Calculated properties

Fe₆AlAsN₂ [I-42m, tetragonal] was studied in HSEsol, where its total magnetic moment per atom equals 0.62 Bohr magnetons per atom.

Within AM05, TiMo₃C₂N₂ [P3m1, trigonal] is found to have a total magnetic moment per atom of 0.02 Bohr magnetons per atom.

Within DFT-PBE, YFe2B2 [I4/mmm] is found to have a total magnetic moment per atom of 0.26 Bohr magnetons per atom.

Within DFT (LDA), MnFeTe₂ [P-3m1, trigonal] is found to have a total magnetic moment per atom of 1.20 Bohr magnetons per atom.

Within DFT-PBE, the CoCu₂ (001) surface [I4/mmm, tetragonal] (d_slab = 16.8 Å) is found to have a total magnetic moment per atom of 0.55 Bohr magnetons per atom.

Within DFT-PBE, Ti2CrN3 [C2/m] is found to have a total magnetic moment per atom of 0.32 Bohr magnetons per atom.

Within RPBE, the sodium ferrite (11-20) surface [R-3m, rhombohedral] (d_slab = 8.6 Å) is found to have a total magnetic moment per atom of 0.47 Bohr magnetons per atom.

the NiCu (11-20) surface [P-6m2, hexagonal] (d_slab = 6.2 Å) was studied in DFT-PBEsol, where its total magnetic moment per atom equals 0.18 Bohr magnetons per atom.

the Fe₂CoPt (010) surface [Immm, orthorhombic] (d_slab = 6.4 Å) was studied in DFT (LDA), where its total magnetic moment per atom equals 1.96 Bohr magnetons per atom.

Within DFT-PBEsol, a slab model of the (100) surface of manganese aluminum germanide (about 8 Å thick, with iron in place of the outermost manganese) is found to have a total magnetic moment per atom of 0.67 Bohr magnetons per atom.

the Fe₅Ni (11-20) surface [R-3m, rhombohedral] (d_slab = 3.9 Å) was studied in DFT-PBE, where its total magnetic moment per atom equals 2.53 Bohr magnetons per atom.

Within DFT-PBEsol, the (110) surface of CoNiSi [F-43m] (9.5 Å film) is found to have a total magnetic moment per atom of 0.50 Bohr magnetons per atom.

Within DFT-r2SCAN, the NiPt (11-20) surface [P-6m2, hexagonal] (d_slab = 8.0 Å) is found to have a total magnetic moment per atom of 0.68 Bohr magnetons per atom.

Within DFT-PBEsol, CoNi₃B₂ [Fmm2, orthorhombic] is found to have a total magnetic moment per atom of 0.15 Bohr magnetons per atom.

Within WC, VTaMoNbO8 [Cmm2] (remark: doubtful) is found to have a total magnetic moment per atom of 0.39 Bohr magnetons per atom.

Within WC, the TiCrO₄ (100) surface [Pmn2₁, orthorhombic] (d_slab = 7.3 Å) is found to have a total magnetic moment per atom of 0.33 Bohr magnetons per atom.

Experimentally, EuO (Fm-3m) has a saturation moment per atom of 3.4 μB (ground state). rock-salt europous oxide was studied in DFT-HSE06, where its total magnetic moment per atom equals 3.50 Bohr magnetons per atom.

A slab model of the (11-20) surface of manganese monoantimonide (~8 Å thick) was studied in DFT-PBE, where its total magnetic moment per atom equals 1.59 Bohr magnetons per atom.

Within DFT (LDA), the (10-10) surface of NiFe [R-3m] (5.0 Å film) is found to have a total magnetic moment per atom of 1.72 Bohr magnetons per atom.

Within DFT-PBEsol, a slab model of the (100) surface of PdNi (film thickness ~13 Å, {111}-oriented with respect to the parent cubic axes, Cu in place of the outermost Pd) is found to have a total magnetic moment per atom of 0.43 Bohr magnetons per atom.

When Fe3Ge (Pm-3m) is measured, the saturation moment per atom is 1.65 μB (cubic L1_2 (ε1), 0 K). Within WC, L12 Fe₃Ge is found to have a total magnetic moment per atom of 1.58 Bohr magnetons per atom.

Within DFT-PBEsol, a slab model of the (10-10) surface of CrFe₂ (film thickness ~10 Å, {211}-oriented with respect to the parent cubic axes, Mn in place of the outermost Fe) (remark: doubtful) is found to have a total magnetic moment per atom of 1.27 Bohr magnetons per atom.

Within DFT-PBE, KCrSb₂S₇ [C2, monoclinic] is found to have a total magnetic moment per atom of 0.27 Bohr magnetons per atom.

Within WC, the alpha-elemental gadolinium (0001) surface (d_slab = 8.7 Å) is found to have a total magnetic moment per atom of 7.83 Bohr magnetons per atom.